Calculations on CdCuO2 in R3m (-0.5% uniaxial strain along [0001]) with LDA yield a net magnetic moment μ of 0.00 Bohr magnetons per atom.